Simulation summary

[r2SCAN] SrIn in Cmcm, no. 63: computed band-gap energy = 0.00 eV